First-principles data

- 2-manganese tetraphosphide, (010) slab, 10.8 Å film: DFT (PBE) (remark: doubtful) E_vac − EF 5.21 eV
- InGaTe2, V_In (q = 0) in a sheet, 36-atom cell: DFT (PBE) (remark: doubtful) E_vac − EF 4.71 eV
- Ru3Rh in Cmcm, No. 63, (001) slab, 6.5 Å film: DFT (PBE) E_vac − EF 5.08 eV
- titanium, (0001) thin film, about 14 Å thick: DFT (PBE) E_vac − EF 4.39 eV
- rock-salt scandium monosulfide, (110) slab, 10.9 Å film: BLYP E_vac − EF 2.49 eV
- ZrTiSiGe in P2_1/m, No. 11, (100) slab, 9.7 Å film: DFT (PBE) E_vac − EF 3.95 eV
- Pt2Bi3Sb in R-3, No. 148, (0001) slab, 7.9 Å film: DFT-LDA E_vac − EF 4.28 eV
- Sb2Se2Te, neutral Te-on-Sb antisite (next to 3 Se and 3 Te) in a sheet, 35-atom cell: DFT (PBE) (remark: doubtful) E_vac − EF 3.91 eV
- gold, (110) thin film, about 13 Å thick, with Pt for the outermost Au: r2SCAN meta-GGA E_vac − EF 5.09 eV
- BaNiS2 in P4/nmm, (100) surface, 6.5 Å film: DFT (PBEsol) E_vac − EF 3.97 eV
- lanthanum, (10-10) thin film, about 10 Å thick, with Y for the outermost La: r2SCAN+rVV10 E_vac − EF 3.45 eV
- LiGe in I4_1/amd, No. 141, (001) slab, 5.7 Å film: DFT (PBEsol) E_vac − EF 3.52 eV
- Ti4CN3 in C2/m, No. 12, (010) slab, 4.5 Å film: r2SCAN meta-GGA E_vac − EF 3.48 eV
- epsilon-Ti2N in P42/mnm, (100) surface, 9.9 Å film: DFT (PBEsol) E_vac − EF 2.49 eV
- TaMo3N4, (10-10) thin film, about 7 Å thick, with P for the outermost N: DFT (PBE) E_vac − EF 5.10 eV
- MoReS4 in C2/m, No. 12, 2D sheet, 2 layers: r2SCAN meta-GGA E_vac − EF 4.51 eV